* W(100) surface carrying 5.0 adsorbed fluorine atoms per nm², with no termination before adsorption, surface area of 0.80 nm² per cell: r2SCAN+rVV10 (remark: from a provisional projection; r2SCAN+rVV10's magnetism here may be an artefact) mean ICOHP of the intact W–W back bonds before modification, for surface W bonded to 1 F of the added atoms -2.53 eV, avg. ICOHP (W–W back bonds, intact), after modification, surface W bound to 1 added F -1.93 eV